First-principles data

ScAl in Pm-3m, substrate-free layer, 4.06 nm thick, parallel to the (110) plane, 17 atomic layers thick, [001] transport at 300 K, states projected onto atom-centered spheres by DFT-r2SCAN → G_surf/G_total (ballistic, surface states having over 75% of their weight within 5 Å of the surface) 23 %